Computed values

[r2SCAN meta-GGA] ScHf3Pt2 in Pmc2_1: states at the Fermi level per eV per atom of its element (Sc 3d) = 0.55, states at the Fermi level per eV per atom of its element (Hf 5d) = 0.52, states at the Fermi level per eV per atom of its element (Pt 5d) = 0.13
[r2SCAN shifted to the HSE06 gap] SrFeN3 in Cmcm: calculated onset above band gap = 0.20 eV, onset of direct absorption at 10 per μm = 2.12 eV, direct absorption at 589 nm = 9.4 per μm, efficiency of an ideal solar cell 0.5 μm thick by direct absorption = 25.1 %